Computed values

With PBEsol, we obtain for trigonal K10Au2As3P (space group P3m1, trigonal) an atomic volume of 33.0 A^3/atom.